At the r2SCAN+rVV10 level, one He atom in compacted SiO<sub>2</sub> glass (at one cell's bottleneck, in a ring of 6 Si and 6 O atoms, centred 1.85 Å from the nearest atom of the undisturbed glass, closest contact He to O 2.13 Å, at the transition state) (remark: the glass is a bond-switching model) shows a rigid-host harmonic ω<sub>max</sub> of the guest of 630 cm⁻¹ and a guest harm. vib. freq. (2nd highest, glass fixed) of 500 cm⁻¹.